DFT results

niobium diboride (NbB$_2$) in P6/mmm, #191, Pt-on-Nb substitution (PtNb) by RPBE on r2SCAN geometries (remark: not checked against measurements) → solution energy (against bulk Pt and bulk Nb) 3.63 eV
platinum dialuminide (PtAl$_2$) in Fm$\bar{3}$m, #225, bound I–vacancy pair, with the vacancy on the Al site,, I with 4 Pt and 6 Al neighbors, including Al vacancy formation, chemical potentials from gaseous I2 for I and the pure element for Al by r²SCAN (remark: not checked against measurements) → solution energy (without zero-point energy) 3.11 eV, solution energy (with zero-point energy) 3.13 eV
NbC in Fm-3m, interstitial Pt by PBEsol on r2SCAN geometries (remark: not checked against measurements; the ideal crystal is unstable in this method; it pushes an atom of C off its site) → solution energy (against bulk Pt) 7.18 eV
TaN in P-62m, B trapped at a vacancy of N, B next to 5 Ta, including the vacancy's formation, B taken from B2H6 with release of H2, removed N referred to the pure element by r2SCAN+rVV10 on rescaled r2SCAN geometries (remark: not checked against measurements) → solution energy (without zero-point energy) 2.58 eV, solution energy (with zero-point energy from r2SCAN) 2.27 eV
dipalladium silicide (Pd$_2$Si) in P$\bar{6}$2m, #189, K-on-Pd substitution (KPd), energetically preferred site among the inequivalent ones by optB86b-vdW on r2SCAN geometries (remark: not checked against measurements) → solution energy (against bulk K and bulk Pd) 2.57 eV
AlOs in Pm$\bar{3}$m, #221, Ca-on-Al substitution (CaAl), chemical potentials bounded by the elemental phases or spontaneous vacancy formation, competing compounds not considered by PBEsol on r2SCAN geometries (remark: not checked against measurements) → solution energy (Os-rich, Ca from bulk Ca) 2.89 eV, solution energy (Al-rich, Ca from bulk Ca) 3.59 eV
dititanium nitride (Ti$_2$N) in P4$_2$/mnm, #136, Cd-on-N substitution (CdN), chemical potentials bounded by the elemental phases or spontaneous vacancy formation, competing compounds not considered by r²SCAN (remark: not checked against measurements) → solution energy (Ti-rich, Cd from bulk Cd) 5.45 eV, solution energy (N-rich, Cd from bulk Cd) 9.85 eV
TiCo in Pm$\bar{3}$m, #221, interstitial C atom ($\mathrm{C_{i}}$), energetically preferred site, C with 2 Co and 4 Ti neighbors, CH$_4$ as the C source, H$_2$ released by RPBE on rescaled r2SCAN geometries (remark: not checked against measurements; run without spin, though r2SCAN and PBEsol would make the crystal ferromagnetic) → solution energy (without zero-point energy) 0.60 eV, solution energy (with zero-point energy from r2SCAN) 0.07 eV
rhodium interstitial in amorphous CaMgSi$_2$O$_6$, q = +2, E$_F$ = E$_g$/2 above the VBM, average of the lowest-energy sites of all cells by DD-PBE0 on r2SCAN geometries (remark: not checked against measurements; a learned potential made the glass) → solution energy (against a free Rh atom) -2.60 eV
gold interstitial in amorphous HfSiO$_4$, q = +3, E$_F$ = E$_g$/2 above the VBM, average of the lowest-energy sites of all cells by DD-PBE0 on r2SCAN geometries (remark: not checked against measurements; a learned potential made the glass) → solution energy (against a free Au atom) 2.38 eV
tantalum disilicide (TaSi$_2$) in P6$_2$22, #180, Ca-on-Si substitution (CaSi) by PBEsol on r2SCAN geometries (remark: not checked against measurements) → solution energy (against bulk Ca and bulk Si) 3.60 eV
TaTiN$_2$ in I4$_1$/amd, #141, Au-on-Ti substitution (AuTi), alloy with ordered site occupancies by r²SCAN (remark: not checked against measurements) → solution energy (against bulk Au and bulk Ti) 7.20 eV